Compound	Symmetry	Method	Smallest vertical gap relative to the band gap Eg, both from DD-r2SCANH [eV]
monoclinic BaBi2O4	No. 12	DD-r²SCANH with spin-orbit coupling	0.03
monoclinic Bi14Mo5O36	No. 5	DD-r²SCANH with spin-orbit coupling	0.04
orthorhombic Cs2HfO3	No. 63	DD-r²SCANH with spin-orbit coupling	0.01
Cd3BeSe4	I-42m	DD-r²SCANH with spin-orbit coupling	0.00
LaSb3S6	P21/m	DD-r²SCANH with spin-orbit coupling	0.02
cubic barium zirconate	No. 221	DD-r²SCANH with spin-orbit coupling	0.23
rhombohedral Ba3Lu4O9	No. 146	DD-r²SCANH with spin-orbit coupling	0.00
monoclinic CuCdAlS3	No. 8	DD-r²SCANH with spin-orbit coupling	0.00
Ba8CdSn7O16	Cm	DD-r²SCANH with spin-orbit coupling	0.29
monoclinic zirconium tungstate	No. 15	DD-r²SCANH with spin-orbit coupling	0.02
monoclinic BaYF5	No. 15	DD-r²SCANH with spin-orbit coupling	0.00
orthorhombic BaCuInS3	No. 63	DD-r²SCANH with spin-orbit coupling	0.00
monoclinic Mg2ZnTe3	No. 9	DD-r²SCANH with spin-orbit coupling	0.00
monazite-type lanthanum arsenate	No. 14	DD-r²SCANH with spin-orbit coupling	0.12
Lu2CdSe4	Fd-3m	DD-r²SCANH with spin-orbit coupling	0.00
SrBi2O6	P-31m	DD-r²SCANH with spin-orbit coupling	0.09